At the r2SCAN+U level, Rb₂Ni(H₂P₂O₇)₂·2H₂O (P1̄) shows a C44 of 11.9 GPa, a C55 of 7.3 GPa, a C66 of 9.1 GPa, a C14 of -0.1 GPa, a C15 of 2.6 GPa and a C16 of 7.3 GPa.

At the r²SCAN level, AlGa₂V₆ (P1̄) shows a C44 of 86.2 GPa, a C55 of 83.7 GPa, a C66 of 62.3 GPa, a C14 of 6.1 GPa, a C15 of -9.0 GPa and a C16 of -1.5 GPa.

At the r²SCAN level, Ir₂RhTa (P4/mmm) shows a C11 of 542 GPa, a C12 of 210 GPa, a C13 of 234 GPa, a C33 of 529 GPa, a C44 of 252 GPa and a C66 of 246 GPa.

According to r²SCAN, Zn₂Li₈Ge₃ (R3̄c) has a C11 of 121 GPa, a C12 of 17.9 GPa, a C13 of 4.2 GPa, a C33 of 84.5 GPa, a C44 of 26.4 GPa and a C14 of 1.5 GPa.

At the r2SCAN+U level, V₂ZrBa₃O₉ (C2) shows a C11 of 276 GPa, a C12 of 64.0 GPa, a C13 of 61.2 GPa, a C22 of 250 GPa, a C23 of 55.0 GPa and a C33 of 271 GPa.

According to r²SCAN, CuNa₂P (Cmcm) has a C11 of 80.0 GPa, a C12 of 9.1 GPa, a C13 of 7.9 GPa, a C22 of 79.6 GPa, a C23 of 37.2 GPa and a C33 of 74.2 GPa.

According to r²SCAN, Sc2NbCrC3 (Cmcm) has a C11 of 433 GPa, a C12 of 131 GPa, a C13 of 85.1 GPa, a C22 of 295 GPa, a C23 of 72.0 GPa and a C33 of 401 GPa.

At the r²SCAN level, Ba5Al9 (R-3m) shows a C11 of 82.2 GPa, a C12 of 16.8 GPa, a C13 of 18.7 GPa, a C33 of 78.6 GPa, a C44 of 28.7 GPa and a C14 of 6.5 GPa.

At the r²SCAN level, BaCu3Si (P4/nmm) shows a C11 of 90.2 GPa, a C12 of 64.3 GPa, a C13 of 54.7 GPa, a C33 of 79.2 GPa, a C44 of 41.0 GPa and a C66 of 46.6 GPa.

According to r²SCAN, AlGa₂Mo₁₂Si (Pmmm) has a C44 of 115 GPa, a C55 of 115 GPa and a C66 of 115 GPa.

According to r²SCAN, W₅Ta (C2/m) has a C44 of 133 GPa, a C55 of 141 GPa, a C66 of 132 GPa, a C15 of 12.6 GPa, a C25 of 0.3 GPa and a C35 of -13.0 GPa.

At the r²SCAN level, Ca₂P₂Se₆ (P2₁/c) shows a C46 of 0.9 GPa.

According to r²SCAN, CuMnP (Pnma) has a C44 of 36.2 GPa, a C55 of 58.8 GPa and a C66 of 29.8 GPa.

At the r2SCAN+rVV10 level, MnCa₂Sb₂ (Cmc2₁) shows a C11 of 91.9 GPa, a C12 of 37.2 GPa, a C13 of 30.7 GPa, a C22 of 71.5 GPa, a C23 of 26.3 GPa and a C33 of 38.6 GPa.

According to r2SCAN+rVV10, C₆H₆N₄O₈ (P1̄) has a C45 of -1.1 GPa, a C46 of -2.3 GPa and a C56 of -0.6 GPa.

At the r2SCAN+rVV10 level, C₁₀H₉AgF₃N₃O₃S (P1̄) shows a C44 of 5.4 GPa, a C55 of 7.8 GPa, a C66 of 6.1 GPa, a C14 of 2.1 GPa, a C15 of -3.2 GPa and a C16 of 2.4 GPa.

According to r²SCAN, Ga₆Mg₂Ba (Immm) has a C44 of 30.9 GPa, a C55 of 27.6 GPa and a C66 of 34.3 GPa.

According to r²SCAN, Pt₄Y₃Ba₈O₁₈ (Pm3̄m) has a C11 of 218 GPa, a C12 of 50.5 GPa and a C44 of 30.3 GPa.

At the r2SCAN+rVV10 level, C₇H₁₃N₃ (P1̄) shows a C45 of 0.2 GPa, a C46 of -2.2 GPa and a C56 of 1.3 GPa.

According to r²SCAN, Hf3Ni4Ge2Si2 (Immm) has a C44 of 109 GPa, a C55 of 98.2 GPa and a C66 of 135 GPa.

According to r2SCAN+U, ReCoSr₂O₆ (P2₁/c) has a C46 of -1.2 GPa.

At the r²SCAN level, HfMg₂BiO₆ (R3) shows a C15 of -3.9 GPa.

At the r²SCAN level, InZnRhBa (R3m) shows a C11 of 83.0 GPa, a C12 of 53.6 GPa, a C13 of 36.9 GPa, a C33 of 60.4 GPa, a C44 of 14.5 GPa and a C14 of -2.9 GPa.

At the r²SCAN level, AgNiBaP (P4/nmm) shows a C11 of 108 GPa, a C12 of 27.6 GPa, a C13 of 31.2 GPa, a C33 of 80.6 GPa, a C44 of 9.6 GPa and a C66 of 37.2 GPa.

At the r2SCAN+U level, CoCaSi₂O₆ (C2/c) shows a C44 of 70.6 GPa, a C55 of 50.7 GPa, a C66 of 66.3 GPa, a C15 of 21.6 GPa, a C25 of 14.3 GPa and a C35 of 25.7 GPa.

At the r²SCAN level, Ga₄Rh₅Ge (P4/mmm) shows a C11 of 321 GPa, a C12 of 108 GPa, a C13 of 191 GPa, a C33 of 235 GPa, a C44 of 62.1 GPa and a C66 of 58.6 GPa.

At the r²SCAN level, NbTa₄Ti₅ (C2/m) shows a C11 of 185 GPa, a C12 of 127 GPa, a C13 of 118 GPa, a C22 of 178 GPa, a C23 of 120 GPa and a C33 of 177 GPa.

According to r²SCAN, FeCr₄Ta₅ (P4/mmm) has a C11 of 377 GPa, a C12 of 138 GPa, a C13 of 126 GPa, a C33 of 358 GPa, a C44 of 73.9 GPa and a C66 of 76.4 GPa.

According to r²SCAN, AuMoZrHf (P4mm) has a C11 of 244 GPa, a C12 of 123 GPa, a C13 of 114 GPa, a C33 of 201 GPa, a C44 of 41.4 GPa and a C66 of 37.4 GPa.

According to r²SCAN, FeTbGe₂ (P2₁/m) has a C11 of 165 GPa, a C12 of 63.5 GPa, a C13 of 60.7 GPa, a C22 of 153 GPa, a C23 of 67.7 GPa and a C33 of 157 GPa.

According to r²SCAN, V₄P₂N (Pbam) has a C11 of 421 GPa, a C12 of 199 GPa, a C13 of 180 GPa, a C22 of 323 GPa, a C23 of 74.9 GPa and a C33 of 297 GPa.

According to r2SCAN+rVV10, Sb₁₀S₃ (R3̄m) has a C11 of 98.2 GPa, a C12 of 34.6 GPa, a C13 of 27.0 GPa, a C33 of 33.5 GPa, a C44 of 33.3 GPa and a C14 of 16.5 GPa.